At the r2SCAN+rVV10 level, NiCO₃·5H₂O (P-1) shows a V/N of 7.5 Å³/atom.
According to r2SCAN+rVV10, GeAs₂S₅ (P2₁/c) has a V/N of 24.7 Å³/atom.
According to r2SCAN+rVV10, Zn₂MnWS₆ (P1) has a V/N of 18.9 Å³/atom.
According to r2SCAN+U+rVV10, YNiO(PO4) (P21/c) has a V/N of 12.1 Å³/atom.
At the r2SCAN meta-GGA level, Ag₅(HF₂)₂F₈ (C2/m) shows a V/N of 12.9 Å³/atom.
According to r2SCAN+U, GaGeNbO6 (P321) (no spin) has a V/N of 10.2 Å³/atom.
According to r2SCAN+rVV10, SrAg₂F₄ (I4/mmm) has a V/N of 14.3 Å³/atom.
At the DFT (PBEsol) level, Sc2Mn3Ru (P63/mmc) shows a V/N of 14.0 Å³/atom.
At the DFT (PBEsol) level, RhB (P6₃/mmc) shows a V/N of 10.0 Å³/atom.
At the r2SCAN+D4 level, ZnGeSb₂ (R3m) shows a V/N of 28.3 Å³/atom.
According to DFT (PBEsol), Mo₂Mn₃Si (P6₃/mmc) has a V/N of 12.3 Å³/atom.
At the r2SCAN meta-GGA level, Ti₆Cr₆SnGe₅ (P-6) shows a V/N of 15.6 Å³/atom.
According to r2SCAN meta-GGA, DyNiGe₃ (Cmmm) has a V/N of 17.8 Å³/atom.
At the r2SCAN meta-GGA level, CaAu3BiF2 (Pm) shows a V/N of 19.0 Å³/atom.
According to r2SCAN meta-GGA, LaNb₃Ga₂B₄ (P2/c) has a V/N of 14.8 Å³/atom.
At the r2SCAN meta-GGA level, Sc₃S₄ (Fd-3m) shows a V/N of 22.0 Å³/atom.
At the r2SCAN+rVV10 level, GaC (P6/mmm) shows a V/N of 13.6 Å³/atom.
At the r2SCAN+rVV10 level, RePdP₂ (C2/m) shows a V/N of 15.8 Å³/atom.
According to r2SCAN meta-GGA, TiAu₆ (C2/m) has a V/N of 17.1 Å³/atom.
According to r2SCAN meta-GGA, Nb₁₅Al₃Sn₂ (R-3) has a V/N of 17.9 Å³/atom.
At the r2SCAN+rVV10 level, Zn₂OTe (I-42d) shows a V/N of 18.2 Å³/atom.
According to r2SCAN+rVV10, SnNbO3 (P2/c) has a V/N of 14.4 Å³/atom.
According to r2SCAN meta-GGA, Ir₂PdGe (P2₁/m) has a V/N of 14.6 Å³/atom.
At the r2SCAN meta-GGA level, CaTi2Te5 (P-1) shows a V/N of 30.1 Å³/atom.